Y3SbO7 (Cmcm, orthorhombic), valence-band holes / r²SCAN + spin-orbit coupling / Seebeck coefficient at 300 K (doping 1e+18 per cm³) 572 μV/K / Seebeck coefficient at 300 K (doping 1e+19 per cm³) 374 μV/K / Seebeck coefficient at 300 K (doping 1e+20 per cm³) 188 μV/K / Seebeck coefficient at 300 K (doping 1e+21 per cm³) 59 μV/K
zircon-type YbAsO4 / hybrid DFT (HSE06) / electronic permittivity 3.29 / refractive index 1.81 / birefringence 0.121 / reflectance below the gap 0.083 / electronic polarisability 7.86 Å³ per formula unit
orthorhombic MnAl6 / DFT (r2SCAN) / percent change of axes for 1 percent of volume (a) 0.29 / percent change of axes for 1 percent of volume (b) 0.32 / percent change of axes for 1 percent of volume (c) 0.39
Ag2NiF5 (Pbam, orthorhombic) / r²SCAN+U / energy of formation -1.63 eV/atom